First-principles data

Crystal	Space group	Case	Method	Remark	D(E) averaged from about 0.4 eV below to about 0.4 eV above EF [states/eV per atom]
Co3Ti3Ge2Si	P-6	-	DFT-PBEsol	-	0.744
Al3N2P	P3m1	substitutional carbon on the nitrogen site (site 4 of 4), 25% C-doped	DFT-PBE	-	0.122
MoTiC2	R-3m	substitutional nitrogen on the carbon site, substituted fraction x = 1/14	DFT-PBEsol	-	0.340
Mo3TaS8	P-6m2	substitutional chlorine on the sulfur site (site 4 of 4), substituted fraction x = 1/24	DFT-PBE	doubtful	0.325
InTi	Imma	-	WC	-	0.852
Pt2Si3	P6_3/mmc	neutral antisite platinum on the silicon sublattice (6-fold site), cell size N_atoms = 30	r²SCAN+rVV10	-	0.283
MoReS4	-	Bi substituting for Re in a sheet, under +1.6% of biaxial strain in its plane, 16.7% Bi	WC	-	0.274
Pt2SSe3	P3m1	-	optB88-vdW	-	0.228
YNi2B2C	I4/mmm	neutral Y vacancy, 30-atom cell	DFT-PBE	doubtful: the average over energy may be far from the value at the Fermi level itself, and can even change the other way	0.328
NiRuSi4	P4/mmm	-	revPBE	-	0.353
NiWSi	Amm2	substitutional gold on the nickel site (next to 6 Si), 25% Au-doped	DFT-PBE	-	0.617
Li3Sb	Pm-3m	neutral Li-on-Sb antisite, 32-atom cell	DFT (r2SCAN)	-	0.239